DFT results

Formula; Symmetry; Functional; Result
BaSbF₇; P1̄; DFT (r2SCAN); "gap slope with pressure -77.8 meV/GPa; calculated gap slope with log volume 2.33 eV; calculated least direct gap slope with log volume 2.32 eV; hydrostatic bulk modulus 29.9 GPa"
C8H3Cl2CuNO4; P21/c; r2SCAN+rVV10; "mean Bader charge (Cu) 1.28 e; mean Bader charge (C) 0.59 e; mean Bader charge (O) -1.15 e; mean Bader charge (N) -1.39 e; mean Bader charge (H) 0.13 e; mean Bader charge (Cl) -0.20 e"
Ga₂AgIrBa; P4/mmm; DFT (r2SCAN); states at the Fermi level 0.28 per eV per atom
CsKNiC₄N₄; C2/c; DFT (r2SCAN); elastic constant (C46) -0.4 GPa